Task: estimate the PBE0-D3(BJ) result for gaseous Bi(OiPr)3.
Answer: Bi-O distance (centre to ligand) 2.052 Å, intrinsic atomic orbital charge on the central Bi 1.46 e and Bader charge on the central Bi 1.81 e

Q: What does ωB97X-D3(BJ) give for gaseous Bi(OMe)2⁻ (singlet, anion of: dimethoxobismuth)?
A: The Bi-O distance (center to ligand) is 2.140 Å and the O-Bi-O angle is 93 degrees.